First-principles data

TaS (tantalum monosulfide) (#187)
functional: r2SCAN meta-GGA
mass density: 11.53 g/cc
E_hull (compound itself excluded from the hull): 247 meV per atom
E_coh per atom: 6.26 eV per atom
Fermi-level density of states: 0.58 per eV per atom
expt.: TaS (phase not stated): density 9.2 g/cm³

Sc4GeTe4 (#12)
functional: r2SCAN+rVV10
mass density: 5.30 g/cc
E_hull (compound itself excluded from the hull): 4 meV per atom
E_coh per atom: 4.76 eV per atom
Fermi-level density of states: 0.09 per eV per atom

Sc7CoBr12 (#148)
functional: r2SCAN+rVV10
mass density: 4.23 g/cc
E_hull (compound itself excluded from the hull): -12 meV per atom
E_coh per atom: 4.30 eV per atom

TaON (I41md)
functional: r2SCAN+rVV10
mass density: 8.99 g/cc
E_hull (compound itself excluded from the hull): 106 meV per atom
E_coh per atom: 7.47 eV per atom

Zr26Hf27LaN54 (#2)
functional: r2SCAN meta-GGA
mass density: 10.42 g/cc
E_hull (compound itself excluded from the hull): 59 meV per atom
E_coh per atom: 7.30 eV per atom
Fermi-level density of states: 0.31 per eV per atom

InBiBa2Se5 (#36)
functional: r2SCAN+rVV10
mass density: 6.04 g/cc
E_hull (compound itself excluded from the hull): -24 meV per atom
E_coh per atom: 4.03 eV per atom
expt.: density 6.049 g/cm³ (single crystal, 293 K, X-ray density, single-crystal X-ray diffraction)

Cr7Mo (#166)
functional: DFT (PBEsol)
mass density: 8.14 g/cc
E_hull (compound itself excluded from the hull): 52 meV per atom
Fermi-level density of states: 0.72 per eV per atom

Nb4Ni5Sn5 (I-4)
functional: r2SCAN meta-GGA
mass density: 8.01 g/cc
E_hull (compound itself excluded from the hull): -68 meV per atom
E_coh per atom: 4.93 eV per atom